r²SCAN gives an O vacancy with added F near the interface of amorphous HfO2 on amorphous In2O3 (5.4 Å into the amorphous HfO2 from interface 1) (remark: one site in one model; a nearby site is lower; a lower state of another sort isn't counted; a lower structure may be missing; not checked against measurements) a binding energy (positive if bound) relative to interstitial F 5.1 Å into the amorphous HfO2 (Fermi level at the VBM of amorphous In2O3) of 2.84 eV, a binding energy (positive if bound) relative to interstitial F 5.1 Å into the amorphous HfO2 (Fermi level at mid-gap of amorphous In2O3) of 2.84 eV and a binding energy (positive if bound) relative to interstitial F 5.1 Å into the amorphous HfO2 (Fermi level at the CBM of amorphous In2O3) of 2.84 eV.